Calculated properties

Calculations on the (0001) facet of LaHBr2 in P63/mmc, no. 194 with HSE06, as a correction to r2SCAN+rVV10 yield a HSE06 ionization potential of 7.68 eV and an electron affinity χ calculated with HSE06 of 2.79 eV. With HSE06, as a correction to r2SCAN+rVV10, we obtain for the (110) surface of Cd4OS3 in Pmn21 (remark: about 0.4 eV less on a face of like energy) a HSE06 ionization potential of 6.83 eV and a hybrid-functional (HSE06) electron affinity at the most stable facet of 4.99 eV. Calculations on the (01-12) facet of In2S3 in R-3c, no. 167 (against: CdTe) with HSE06, as a correction to r2SCAN+rVV10 yield a HSE06 ionization potential of 6.75 eV and an electron affinity χ calculated with HSE06 of 5.26 eV. Calculations on the (110) facet of Rb2ZnGeTe4 in I-42m, no. 121 with HSE06, as a correction to r2SCAN+rVV10 (remark: about 2.6 eV more on a face of like energy) yield a HSE06 ionization potential of 3.24 eV and a hybrid-functional (HSE06) electron affinity at the most stable facet of 2.12 eV. With HSE06, as a correction to r2SCAN+rVV10, we obtain for the (11-20) facet of HgCd4S5 in R3m, no. 160 a HSE06 ionization potential of 6.41 eV and an electron affinity χ calculated with HSE06 of 4.87 eV. Calculations on the (121) facet of YMoO3 in Pnma, no. 62 with HSE06, as a correction to r2SCAN+U+rVV10 (remark: about 0.6 eV less on a face of like energy) yield a HSE06 ionization potential of 4.72 eV and an electron affinity χ calculated with HSE06 of 1.91 eV. Calculations on the (100) surface of NaSi in C2/c with HSE06, as a correction to r2SCAN+rVV10 yield a HSE06 ionization potential of 3.35 eV and an electron affinity χ calculated with HSE06 of 1.72 eV. Calculations on the (11-20) facet of ZnGaAsS in R3m, no. 160 with HSE06, as a correction to r2SCAN+rVV10 yield a HSE06 ionization potential of 5.51 eV and an electron affinity χ calculated with HSE06 of 3.47 eV.